Simulation summary

θ-Al2O3 (C2/m), +2.25% shear strain between [001] and [010] | rigid-ion Morse (force field) | elastic strain energy: 0.970 meV per atom | shear stress τ: 1.551 GPa
spinel CdCr2O4 | PBE+U | a-axis lattice constant: 8.768 Å [expt.: a = 8.567 Å (spinel)]
ordered Ga0.5Al0.5P0.5Sb0.5 (#25) | PBE+D3 (remark: doubtful: the gap is so narrow that the bands may be inverted) | directionally averaged hole effective mass (harmonic mean): 0.140 mₑ
L12 Ni3Mn (#221), -0.5% biaxial strain in the (111) plane | MACE-MPA-0 (machine-learned potential) | elastic strain energy: 0.730 meV per atom | average in-plane stress (tensile positive): -2.065 GPa
ordered Cd0.25Zn0.75Se (#25), +3.6% biaxial strain in the (100) plane | Stillinger-Weber (force field) | elastic strain energy: 21.92 meV per atom | average in-plane stress (tensile positive): 3.934 GPa
SnWO5 (#8) | LDA (remark: doubtful: it includes the strain energy of another functional's geometry) | E_form: -2.16 eV atom⁻¹
Sr2RhO4 (#139), at 15 GPa | PBE | magnetic moment per atom: 0.00 μB per atom
GaAl5Sb6 (Pmm2) | PBEsol | cell volume per atom: 29.2 Å³ per atom
Zn2In2S5, atomically thin sheet, +1% biaxial strain in its plane | PBE | mean NN distance: 2.420 Å | out-of-plane distance between the outermost atoms: 12.60 Å | distance from indium to the closest atom in its first coordination shell: 2.488 Å | distance from indium to the furthest atom in its first coordination sphere: 2.741 Å
Co3Fe (#12), +2.4% biaxial strain in the (001) plane | MEAM (force field) | cell volume per atom: 11.5 Å³ per atom
Ni3Si (Pm-3m) | MACE-MPA-0 (machine-learned potential) | lowest zone-center optical phonon frequency (negative if imaginary): 166.5 cm^-1
orthorhombic LaTaO4 | LDA (remark: doubtful) | directionally averaged hole effective mass (harmonic mean): 2.043 mₑ